Computed values

Mg2ZnF6 (P4_2/mnm) by DFT-r2SCAN -> ρ 3.80 g/cm³, E_hull (compound itself excluded from the hull) 1 meV/atom, E_coh per atom 4.55 eV per atom